Calculated properties

* La5In2As (lanthanum indium arsenide) [I4/mcm], neutral vacancy on the La sublattice (14-fold site), 32-atom supercell, elemental reference states: PBEsol E_form 1.9 eV
* Pb3SnS4 [Pm], neutral Sn interstitial, 32-atom cell, from the pure elements: optB88-vdW (remark: doubtful: it includes the strain energy of another functional's geometry) E_form 2.2 eV
* In4TeS3 [Pm], neutral vacancy on the Te sublattice, 32-atom supercell, elemental reference states: HSE06 (remark: doubtful: it includes the strain energy of another functional's geometry) E_form 1.4 eV
* TaNb2Ir [P42/mmc], neutral N interstitial, 32-atom cell, from the pure elements: PET-OMat-S (machine-learned potential) E_form 0.9 eV
* Sc-Ta-Cr compound ScTaCr4 [F-43m], neutral vacancy on the Sc sublattice, 24-atom supercell, elemental reference states: TPSS (remark: doubtful: it includes the strain energy of another functional's geometry) E_form 5.3 eV
* BaGaAlS4 [P4/nbm], neutral Ga-on-Al antisite, 28-atom cell, from the pure elements: r2SCAN+D3(BJ) E_form 1.1 eV
* Na2ZrF6 (sodium hexafluorozirconate) [P-31m], neutral Na self-interstitial, 27-atom supercell, elemental reference states: MACE-MPA-0 (machine-learned potential) E_form -0.9 eV
* La2Rh3ZnP4 (lanthanum rhodium zinc phosphide) [P-4m2], neutral vacancy on the Rh sublattice (5-fold site), 30-atom supercell, elemental reference states: MS-B86bl (remark: doubtful: it includes the strain energy of another functional's geometry) E_form 2.1 eV